According to r2SCAN, a neutral Zn vacancy (next to 1 Ti and 10 Zn) in TiZn6 (space group R-3m) (28-atom cell) has a mean outward shift of the defect site's first shell of neighbours of 0.035 Å and a largest shift of a host atom of 0.239 Å.